DFT results

Task: estimate the GGA-PBEsol result for Zr4Pt2CN (P-3m1).
Answer: bulk modulus 189 GPa

Q: What does PET-OMAD-S (machine-learned potential) give for Na4Ca4As3P (P-43m)?
A: The bulk modulus is 35 GPa.

Q: What does HSE give for Ni2AuZn (Cmmm)?
A: The bulk modulus is 164 GPa.

Task: estimate the PET-OMat-S (machine-learned potential) result for orthorhombic ordered NaSn0.5Ge0.5Te2 (Fmm2).
Answer: bulk modulus 18 GPa

Q: What does MACE-MPA-0 (machine-learned potential) give for Rb2Pb2STe2 (C2/m)?
A: The bulk modulus is 12 GPa.

Task: estimate the MACE-MPA-0 (machine-learned potential) result for monoclinic Cl4InNa2Tl (P2/m).
Answer: bulk modulus 19 GPa

Task: estimate the PET-OMAD-S (machine-learned potential) result for CaGe2Si2 (P63/mmc).
Answer: bulk modulus 62 GPa

Task: estimate the GGA-PBEsol result for tetragonal Rh4Ti (I4/mmm).
Answer: bulk modulus 254 GPa

Q: What does HSE give for rhombohedral AsBiLa2 (R-3m)?
A: The bulk modulus is 60 GPa.

Q: What does PET-OMat-S (machine-learned potential) give for tetragonal Pd6ScZr (P4/mmm)?
A: The bulk modulus is 155 GPa.

Q: What does GGA-PBEsol give for cubic MnNiTaTi (F-43m)?
A: The bulk modulus is 217 GPa.

Q: What does SevenNet-0 (machine-learned potential) give for orthorhombic Nb6TaTi (Amm2)?
A: The bulk modulus is 168 GPa.